Formula  Symmetry  Functional  Remark  ΔH$_{mix}$ relative to Cd$_8$SSeTe$_6$ (Pmm2) and Hg$_8$SSeTe$_6$ (Pmm2) [meV atom⁻¹]
Cd5Hg3SSeTe6  P1, No. 1  AM05  doubtful: it includes the strain energy of another functional's geometry  -0.777